Compound	System	Method	Remark	Valence band maximum relative to the Fermi level in the undoped crystal with the same hole density and a uniform neutralising background [eV]
ZnTe (F-43m) with P on 3.12% of the Te sites (5.6×10²⁰ cm⁻³)	periodic array of neutral dopants, at the undoped r2SCAN+rVV10 lattice, no spin-orbit coupling	r2SCAN	not checked against measurements	0.160